Computed values

r²SCAN run on YGaO₃ [R3̄c] finished: electron effective mass = 0.54 m0
r2SCAN+rVV10 run on C₁₃H₁₇N₃O [P2₁] finished: electron effective mass = 9.30 m0
r2SCAN+rVV10 run on C₂H₁₆B₉N [P2₁] finished: electron effective mass = 2.20 m0
r²SCAN run on TlMgGaO₄ [R3m] finished: electron effective mass = 0.26 m0
r2SCAN+U run on Be₂MnF₆ [C2/c] finished: electron effective mass = 0.66 m0
r2SCAN+rVV10 run on C₁₅H₁₂ClN₅O [P2₁] finished: electron effective mass = 4.00 m0
r²SCAN run on Cu₂GeS₃ [Cmc2₁] finished: electron effective mass = 0.18 m0
r²SCAN run on Ho₃SbO₃ [C2/m] finished: electron effective mass = 2.90 m0